DFT results

PrAu3Al7 [R-3c] | DFT (r2SCAN) | a-axis resistivity at room temperature 13 uOhm cm | c-axis resistivity at room temperature 41 uOhm cm
scandium hafnium nitride Sc4HfN4 [R-3m, #166] | PBEsol+SOC | a-axis resistivity at room temperature 17 uOhm cm | c-axis resistivity at room temperature 92 uOhm cm